First-principles data

r²SCAN + spin-orbit coupling predicts that Cu2ZnSiTe2Se2 [Fmm2, orthorhombic] (remark: The undoped crystal's own electrons and holes change the coefficient by 10 μV/K or more up to 10¹⁹ per cm³ at 600 K and up to 10¹⁹ at 900 K, and the second set's often at heavier doping and lower temperature too. Those values, of which some even have their sign reversed, hang on the gap, and on giving electrons and holes the same relaxation time. r2SCAN usually makes a gap too narrow. HSE06 gives these bands a gap of 0.85 eV) has a relaxation-time-normalized electrical conductivity of the undoped crystal parallel to the c axis at 300 K of 0.0021 ×10¹⁸ per Ω m s, a relaxation-time-normalized electrical conductivity of the undoped crystal parallel to the c axis at 600 K of 0.12 ×10¹⁸ per Ω m s and a relaxation-time-normalized electrical conductivity of the undoped crystal parallel to the c axis at 900 K of 0.64 ×10¹⁸ per Ω m s.